Calculations on orthorhombic CsI4Tl3 [Cmmm, no. 65] with DD-r²SCANH with spin-orbit coupling yield a calculated band-gap energy of 3.30 eV.